## reaction MoH2Cp2* → MoH2(cyclo[CCHCHCHCH])(Cp)* + H* on Si-terminated tetragonal MoSi2(112) precovered with 19.4 Mo per nm², 1.65 nm² cell
r2SCAN+rVV10//rev-vdW-DF2 results
remark: the same calculation in rev-vdW-DF2 missed its lab check on clean surfaces' barriers
saddle-point energy with respect to the gaseous reactant: -4.47 eV

## α-cristobalite SiO2(101) with 4.9 single silanols per nm², band of the O-H stretch of weakly hydrogen-bonded OH bonded to Si (the 2nd highest in wavenumber of 3 such; one mode per cell) at the reacting site after the step Hf-O-H* + TiCl4 → Hf-O-TiCl3* + HCl (earlier: HfCl4 binds at O-H and loses Cl as HCl, then H2O replaces the grafted group's Cl with OH, releasing HCl (three times)), 1.6 nm² cell
rev-vdW-DF2 results
remark: such values missed their lab check in r2SCAN+rVV10; the product may have lower forms
ν̃_harm: 3577 cm⁻¹

## MgSiO3 (amorphous), reaction Mg-O + H2 → Mg-H + H-O of one molecule with one Mg-O bond, at one 2.01 Å bond picked for a low transition state, with the attacked Mg bonded to 4 O, and the leaving O to 1 Si and 3 Mg at angles of 88°, 91° and 122° to the bond, at the transition state
r2SCAN+rVV10 results
remark: a learned potential made the glass; other bonds change too; a higher saddle may lie on the way
Bader atomic charge Q of the attacked magnesium centre: 1.68 e
Bader effective charge of the departing O atom: -1.51 e
Bader charge of the molecule's attacking hydrogen: -0.76 e
Bader charge of the transferred hydrogen: 0.63 e

## bare anatase TiO2(101), Al atom (bonded to 3 C, and to O of the surface) of intact adsorbed AlEt3, coverage 0.86 per nm²
r2SCAN+rVV10 results
remark: at best metastable, as a reacted form is lower
length of the shortest aluminum–carbon bond: 1.97 Å
maximum Al–C bond length: 2.10 Å
distance from adsorbate Al to the bonded surface O atom: 1.82 Å
height relative to the topmost heavy atom of the surface before adsorption: 1.8 Å

## Hf0.75Zr0.25O2 (Pca2₁) doped with Si at 3.12% of the cation sublattice, stress-free, one quasi-random Hf23Zr8SiO64 cell
r2SCAN+rVV10 results
volume per cation: 33.21 Å3
avg. polar displacement of anions vs. ideal fluorite lattice sites: 0.260 Å

## a free-standing (112) film of 8 cation layers cut from tetragonal (P42/nmc) Hf0.5Zr0.5O2, indexed on a 3.6 × 3.6 × 5.2 Å cell, Hf and Zr in alternate planes, with 3 HCl taken up on each face per 37 Å² cell
r2SCAN+rVV10 results
remark: not checked against measurements; it may have no barrier to the lower form; sensitive to the arrangement of H; only metastable
mean bond length of Cl bound to 1 cation (at the face with the lower vacuum level): 2.52 Å
mean Bader charge of Cl bound to 1 cation (at the face with the lower vacuum level): -0.66 e
average bond length d_avg of Cl coordinated to 2 metal atoms at the surface with lower E_vac: 2.63 Å
mean net Bader charge of Cl with 2 nearest-neighbor cations at the face with the lower E_vac: -0.69 e
average bond length d_avg of O coordinated to 3 metal atoms at the surface with lower E_vac: 2.08 Å
mean net Bader charge of O with 3 nearest-neighbor cations at the face with the lower E_vac: -1.30 e

## amorphous InGaZnO_x (In/Ga/Zn molar ratio 3/1/2), O atom (neighbours Zn at 1.91 Å (which has 4 O), In at 2.04 Å (5 O), In at 2.11 Å (5 O)), defect-free, quenched sample 5, 1 eV broadening, energy scale calibrated to ZnO's measured peak
r2SCAN with half a core hole results
remark: such values missed their lab check; a learned potential made the glass
oxygen K-edge XAS onset (0.25 Mb cross-section threshold): 531.30 eV
centre of gravity of the oxygen K-edge X-ray absorption spectrum over 528–548 eV: 538.74 eV
E_peak (O K-edge XAS, peak 1 of 3): 533.6 eV
energy position of oxygen K-edge XANES peak 2 of 3: 537.4 eV
O K-edge absorption peak energy (3rd of 3 peaks): 542.8 eV

## outward diffusion of C at the Ru(10-11) surface, 1.5 C atoms/nm², from its most stable site 2.15 to 4.3 Å deep to that up to 2.15 Å deep
RPBE on rescaled rev-vdW-DF2 geometries results
remark: the same calculation in rev-vdW-DF2 missed its lab check
overall energy barrier without zero-point correction: 1.54 eV

## acid ionization [MoO2(C2HO4)2(H2O)](aq) ⇌ H⁺(aq) + [MoO2(C2H2O4)(C2O4)(OH)]⁻(aq), ligand, in any protonation state: oxalate
LC-ωPBE-D3(BJ)/SMD//B3LYP-D4 with no outer waters and a literature proton hydration energy results
remark: the same calculation in ωB97M-V/SMD missed its lab check; the method's mean absolute error on like measurements is 4.1 log units
pK_a at 25 °C: -5.6

## interstitial Co in Si-rich a-SiN:H (13 at.% H), charge +1, Fermi level at mid-gap, mean over cells' lowest sites
PBEsol on r2SCAN geometries results
remark: not checked against measurements; the glass is a bond-switching model; the glass settled further in some cells; this method may prefer other sites
incorporation energy with respect to bulk Co: 1.43 eV
solution energy relative to a free Co atom: -4.39 eV

## hydroxylated α-Al2O3(0001) surface with 15.3 nm⁻² of bridging OH, reaction O-H* + O-B(OH)2* → (O)2B(OH)* + H2O (condensation; following O-H* + BCl3 → O-BCl2* + HCl and then O-BCl2* + H2O → O-BCl(OH)* + HCl and then O-BCl(OH)* + H2O → O-B(OH)2* + HCl; the grafted B is bonded to one O of the surface), 1.37 nm² cell
r2SCAN+rVV10 results
remark: not checked against measurements; includes a rearrangement after desorption
energy cost of releasing the product molecule from the surface into the gas phase: -0.13 eV

## Mn-segregated Rh(111)/TiN(001) coincidence interface, one solute atom per 1.00 nm², matched at 16:11 surface cells, rotated by 4.3°, TiN strained by 2.4% and -0.8%
RPBE results
remark: not checked against measurements; an idealized interface, with no sites tried inside the TiN
min E_seg vs. substitutional solute in bulk Rh (E_seg < 0: segregation favored): -0.08 eV

## Si vacancy with added 4 H near the interface of SiO2 on the polar faces of 4H-SiC, 0.7 Å into the 4H-SiC from interface 1, the Si face, (0001), of 4H-SiC against SiO2
r²SCAN results
remark: one site in one model; this method missed its lab check
carbon-hydrogen bond length, charge state 0: 1.085 Å
harmonic C-H stretch wavenumber, charge state 0: 3157 cm⁻¹
anharmonic carbon-hydrogen stretching wavenumber, charge 0: 3041 cm⁻¹
harmonic ω(C-D) at charge state 0: 2318 cm⁻¹
anharmonic fundamental C–²H stretch wavenumber, charge state 0: 2255 cm⁻¹

## dissociation of adsorbed AlH(CH3)2 into adsorbed AlH(CH3) and CH3 on the Al-terminated Ni2Al3(10-11) surface
r2SCAN+rVV10//rev-vdW-DF2 results
remark: this method puts whole depositions too far uphill
reaction energy with each species adsorbed separately: -0.53 eV

## O-covered Mo(110) (0.50 ML, threefold sites, 2×1), surface Mo atom (bonded to O and 10 Mo, and to Cl of the adsorbate; 1.1 Å below the adsorbate-free surface's top heavy atom; one of 4 alike) beside reacted WCl5 (split into Cl4W (on Mo and O) and Cl (on Mo)), coverage 0.89 per nm²
r2SCAN on r2SCAN+rVV10 geometries results
remark: other products may be lower
Mo Bader charge (ground state): 0.51 e
Bader charge of Mo with the core hole (hole charge included): 0.07 e
max–min spread in initial-state Mo 3d5/2 chemical shifts among like atoms: 0.17 eV

## the gas-phase abstraction Co(EtCp)2 + H → Co(cyclo[C(CH2CH2)CHCHCHCH])(EtCp) + H2
ωB97X-D3(BJ) results
remark: a species has a lower, rearranged form
entropy of reaction at 298 K and 1 bar: 29.0 J/(mol K)
reaction zero-point energy change ΔE_ZPE: -13.8 kJ/mol

## Ge(100)-(2×1), with one Cl on each dimer atom, O atom (in O4Ru; bonded to Ru) of reacted RuO4 (inserted into a surface bond), coverage 0.78 per nm²
HSE06 ΔSCF on r2SCAN+rVV10 geometries results
remark: its lab check passed, but had no case like this; other products may be lower; less sure, as electrons probably drifted into a level that the hole pulls down
EB(O 1s) (adsorbate-free surface E_vac = 0, calibrated to one experimental line): 536.51 eV

## the gas-phase silylation InF3 + SiHCl3 → In(SiCl3)F2 + HF
transition-state theory with Eckart tunneling on CCSD(T)//ωB97X-D3(BJ) results
remark: not checked against measurements; its basis overbinds saddles with such heavy atoms, so the barrier is probably too low
common logarithm of the high-pressure limiting rate coefficient in cm³ molecule⁻¹ s⁻¹ at 100 °C: -26.9
common logarithm of the high-pressure limiting rate coefficient in cm³ molecule⁻¹ s⁻¹ at 200 °C: -24.3
common logarithm of the high-pressure limiting rate coefficient in cm³ molecule⁻¹ s⁻¹ at 300 °C: -22.5
common logarithm of the high-pressure limiting rate coefficient in cm³ molecule⁻¹ s⁻¹ at 400 °C: -21.3

## amorphous Si3N4 surface terminated with 4.3 NH2 and 4.3 NH per nm², etch step (*N)2(*NH)SiF + HF(g) → (*N)2SiF2 + *NH2 (HF breaking the Si-N back bond (to *NH)), at the Si that starts bonded to F at 1.61, N at 1.70, N at 1.78 and N at 1.82 Å, whose 1.70 Å bond breaks, 1.16 nm² cell
r2SCAN+rVV10 results
remark: not checked against measurements; a proton is already shared or passed in the adsorbed state; one patch of a glass that a learned potential made; one site of one small amorphous model; the surface is metastable, as it has a lower form
adsorption energy E_ads before reaction (negative = exothermic): -0.78 eV

## wurtzite AlN with Ca on 12.5% of the cation sites and Sn on 12.5% of the cation sites, stress-free, one quasi-random Al36Ca6Sn6N48 cell, uniform polarization reversal through the layered hexagonal structure
LDA results
remark: the same calculation in r2SCAN+rVV10 missed its lab check; real films switch at far lower fields
theoretical intrinsic coercivity from the steepest slope of the polarization-reversal path, forward: 25.0 MV/cm
ideal coercive field from the steepest point of the switching energy profile, backward: 22.8 MV/cm

## gas-phase protolysis Ti(CH3)2Cp2 + CH3OH → Ti(CH3O)(CH3)2Cp + CpH
PBE0-D3(BJ)//ωB97X-D3(BJ) results
remark: the same calculation in ωB97M-V missed its lab check on activation energies; part of the path wasn't followed, so the barrier may be higher
enthalpy of the singlet transition state relative to the separated reactants at 298 K: 70.4 kJ/mol

## cubic diamond (C), complex formed by a germanium substitutional and a vacancy, charge -1, spin 1/2, about C2h symmetry, nucleus: Ge with 6 C at 2.00 to 2.02 Å, part of the defect, 2.02 Å from the atom with the most spin
PBEsol on HSE06 geometries results
remark: not a gapped ground state in this method; the isotropic part lacks core polarization
a_iso(⁷³Ge): 24.4 MHz
anisotropic ⁷³Ge hyperfine coupling constant b (A∥ = a + 2b): -0.68 MHz

## tetragonal Ta4N3 in I4/mmm, calcium dopant on a tantalum site, vacancy-ordered rock-salt structure, the lowest of the inequivalent sites
optB86b-vdW on r2SCAN geometries results
remark: not checked against measurements
solution energy of Ca relative to bulk Ca and bulk Ta: -0.16 eV

## cubic TiC in Fm-3m, diffusion of interstitial chlorine, at rest Cl takes a site of C and pushes that atom out, under 1 bar of Cl2, as if the solution stayed dilute and no compound formed
RPBE + harmonic transition-state theory on rescaled r2SCAN geometries and vibrations results
remark: not checked against measurements; the lowest interstitial has a host atom off its site, which may take a high barrier to reach; the small cell strains the saddle, raising its energy; a lower path may have been missed
log₁₀ of the permeability Φ (atoms m⁻¹ s⁻¹) at 100 °C: -103.3
log₁₀ of the permeability Φ (atoms m⁻¹ s⁻¹) at 400 °C: -48.8
log₁₀ of the permeability Φ (atoms m⁻¹ s⁻¹) at 800 °C: -23.5

## bare Pt(111), one impact of a neutral 4 eV Xe atom, incident at 45° from the normal, on a line that passes 0.89 Å from Pt at the top and 1.11 Å from Pt at the top, slab at 0 K, depths below the host's highest atom, negative above it
r2SCAN molecular dynamics results
remark: one trajectory, not a mean
distance between the projectile and the closest atom at time 148.4 fs: 2.25 Å
distance between the projectile and the closest atom at time 178.4 fs: 2.55 Å
distance between the projectile and the closest atom at time 214.4 fs: 3.14 Å
distance between the projectile and the closest atom at time 250.4 fs: 3.61 Å
distance between the projectile and the closest atom at time 322.4 fs: 4.25 Å
distance between the projectile and the closest atom at time 358.4 fs: 4.63 Å

## clean Rh(111) surface, C atom (bonded to 3 H and Si; one of 2 alike) of intact adsorbed SiMe2Cl2, coverage 1.01 per nm²
RPBE ΔSCF on r2SCAN+rVV10 geometries results
remark: not checked against measurements; at best metastable, as a reacted form is lower; the hole is probably overscreened in this small cell
core-level C 1s binding-energy shift (relative to C bonded to 3 H and Si in gaseous SiMe2Cl2, after adding the adsorbate-free surface's work function): -0.92 eV

## (-111)-oriented monoclinic ZrO2 after surface hydroxylation (4.5 × 10¹⁴ OH/cm² in bridging sites), C atom (bonded to 2 O, and to O and Zr of the surface) of intact adsorbed CO2, coverage 0.75 per nm²
r2SCAN+rVV10 results
remark: a bond of the surface opens
length of the shortest carbon–oxygen bond: 1.24 Å
maximum C–O bond length: 1.27 Å
distance from adsorbate C to the bonded surface O atom: 1.36 Å
distance from adsorbate C to the bonded surface Zr atom: 2.66 Å
height relative to the topmost heavy atom of the surface before adsorption: 0.2 Å

## otherwise clean (10-10)-oriented Al0.5Ga0.5N surface, reaction CH3* + H* → CH4(g) (recombinative desorption) at two bonded surface atoms (Ga-CH3 and N-H), 1.27 nm² cell
r2SCAN+rVV10 results
remark: one random arrangement of the alloy
zero-point correction to the activation barrier: -0.15 eV
ΔZPE of reaction (to separated products): -0.07 eV

## one Sc atom on free-standing nanoporous graphene with a F-terminated one-ring pore (6 C atoms removed, 6 rim atoms each bonded to one F)
HSE06+rVV10 on r2SCAN+rVV10 geometries results
remark: not checked against measurements; a trap on the path costs more to leave; leaving the opening costs more
cross-layer diffusion barrier starting at the landing site: 0.38 eV

## pristine TiN(100), surface N atom (bonded to 5 Ti, and to Al of the adsorbate; level with the adsorbate-free surface's top heavy atom) beside the adsorbed product of the step AlMe3 → AlMe2* + Me*, coverage 0.86 per nm²
PBEsol ΔSCF on r2SCAN+rVV10 geometries results
remark: its lab check passed, but had no case like this; the program warned about the relaxation's electronic state; the product may have lower forms
N 1s core-level binding energy relative to EF (calibrated against one experimental peak): 397.38 eV
N 1s BE shift from the substrate signal: -0.06 eV

## amorphous InGa3Zn2O8 capped with amorphous Al2O3, Ga atom (bonded to 3 O at 1.86 to 1.98 Å and 1 Zn at 2.39 Å; 1.4 Å from the defect's centre; 0.6 Å into the amorphous InGa3Zn2O8 from the interface) at an O vacancy (charge 0; 0.2 Å into the amorphous InGa3Zn2O8 from the interface) in a stack
HSE06 results
remark: one small model of the interface
q_Ga (IAO, ground state): 0.41 e

## pyridine adsorbed on GaN(0001), with H on three in four of the top Ga atoms, coverage 0.95 per nm², reacted: C5H7N (with H2 from the surface, on Ga)
ωB97M-V//r2SCAN+rVV10 results
remark: not checked against measurements; the slab has an unscreened polarization field; other products may be lower
reactive adsorption energy from the gas (negative if exothermic): -1.90 eV